TASK gives oxygen interstitial close to the amorphous HfO2/amorphous Al2O3 interface (at a depth of 4.4 Å in amorphous HfO2 from interface 2, bonded to 1 Hf + 2 O for q = +2 and to 3 Hf for q = -2) (remark: one site in one model; shallow levels aren't counted) a stable charge with the Fermi level at the VBM of amorphous HfO2 of 0.00 e and a stable charge with the Fermi level at the CBM of amorphous HfO2 of -2 e.

HSE gives model 2 of an O vacancy with added 2 H near the a-HfO2/a-SiO2 interface (1.0 Å from interface 1 on the amorphous HfO2 side) (remark: one site in one model; shallow levels aren't counted; the passivant doesn't stay bonded at the defect; a nearby site is lower; a lower state of another sort isn't counted) a stable charge with the Fermi level at the VBM of amorphous HfO2 of 4 e and a stable charge with the Fermi level at the CBM of amorphous HfO2 of 0.00 e.